At the PET-OMat-S (machine-learned potential) level, Sn3Se4S2 (P-1) (remark: doubtful: it includes the strain energy of another functional's geometry) shows a ΔH_mix relative to SnS2 (P-3m1) and SnSe2 (P-3m1) of 3.289 meV atom⁻¹.
According to LDA, Sn3Se5S (R3) (remark: doubtful: it includes the strain energy of another functional's geometry) has a ΔH_mix relative to SnS2 (P-3m1) and SnSe2 (P-3m1) of 2.783 meV atom⁻¹.